Computed values

Formula; Space group; Theory; Remark; Magnetic moment [μB/atom]
Mo4CrFe3Si4; Pm; DFT-r2SCAN; the magnetic order is undecided; 0.00
Y2Zr4O11; Cm; DFT-r2SCAN; -; 0.00
CoPd2Cu; P-6m2; DFT-r2SCAN; -; 0.62
In2Ti2VS6; P-31m; DFT-r2SCAN; -; 0.00
FeInSe3; P3m1; r2SCAN+rVV10; -; 0.00
MnFeGe2; C2/m; DFT-r2SCAN; -; 0.00
Nb3C; Pnma; DFT-r2SCAN; -; 0.00
Ba2CuInS4; P2_1; DFT-r2SCAN; -; 0.00
Cu4I3Br; Cm; DFT-r2SCAN; -; 0.00
Na4BaTe3; R-3m; r2SCAN+rVV10; -; 0.00
KSr2RuTc2O9; I4/mmm; DFT-HSE06; -; 0.00
SrIr2O5; P-1; r2SCAN+rVV10; -; 0.00